DFT results

EuAu2Ge2 [I4/mmm] by PBEsol → energy of formation -0.57 eV per atom
Li2TeF6 [P312] by SevenNet-l3i5 (machine-learned potential) → energy of formation -2.48 eV per atom